Task: estimate the CCSD(T)//ωB97X-D3(BJ) result for the gas-phase dissociation GeMe2F → GeMeF + CH3 (remark: not checked against measurements).
Answer: bond dissociation energy at 0 K 1.62 eV

Q: What does B2GP-PLYP-D3(BJ)//ωB97X-D3(BJ) give for the gas-phase dissociation NHtBu → tBu + NH (parent molecule: tert-butylaminyl radical) (remark: not checked against measurements)?
A: The bond dissociation energy at 0 K is 3.20 eV.

Q: What does r2SCAN-D4//ωB97X-D3(BJ) give for the gas-phase dissociation WO2(OH)2 → WO2(OH) + OH (remark: not checked against measurements)?
A: The bond dissociation energy at 0 K is 5.14 eV.

Task: estimate the ωB97M-V//ωB97X-D3(BJ) result for the gas-phase dissociation AlCl3(thf) → AlCl2(thf) + Cl (thf: tetrahydrofuran) (remark: not checked against measurements).
Answer: bond dissociation energy at 0 K 5.50 eV

Task: estimate the r2SCAN-D4//ωB97X-D3(BJ) result for the gas-phase bond fission of IrO2Cl2 yielding IrO2Cl + Cl (remark: not checked against measurements).
Answer: bond dissociation energy at 0 K 1.70 eV

Task: estimate the r2SCAN-D4//ωB97X-D3(BJ) result for the gas-phase bond fission of SiFBr2I yielding SiBr2I + F (remark: not checked against measurements).
Answer: bond dissociation energy at 0 K 6.14 eV

Q: What does ωB97M-V//ωB97X-D3(BJ) give for the gas-phase bond fission of MoH2Cl3 yielding MoH2Cl2 + Cl (remark: not checked against measurements)?
A: The bond dissociation energy at 0 K is 3.22 eV.

Q: What does ωB97M-V//ωB97X-D3(BJ) give for the gas-phase dissociation AlH2(OSiMe3) → AlH(OSiMe3) + H (remark: not checked against measurements)?
A: The bond dissociation energy at 0 K is 3.64 eV.

Q: What does ωB97M-V//ωB97X-D3(BJ) give for the gas-phase dissociation Fe(CO)4(NH3) → Fe(CO)3(NH3) + CO (remark: not checked against measurements; the double hybrid and the other functionals disagree)?
A: The bond dissociation energy at 0 K is 0.94 eV.

Task: estimate the B2GP-PLYP-D3(BJ)//ωB97X-D3(BJ) result for the gas-phase bond fission of SiHF2Cl yielding SiHF2 + Cl (remark: not checked against measurements).
Answer: bond dissociation energy at 0 K 4.93 eV

Q: What does r2SCAN-D4//ωB97X-D3(BJ) give for the gas-phase dissociation 1-C4F8 → CF2CFCF2CF2 + F (parent molecule: octafluoro-1-butene) (remark: not checked against measurements)?
A: The bond dissociation energy at 0 K is 5.20 eV.

Q: What does CCSD(T)//ωB97X-D3(BJ) give for the gas-phase dissociation SiOCl → SiCl + O (remark: not checked against measurements)?
A: The bond dissociation energy at 0 K is 5.56 eV.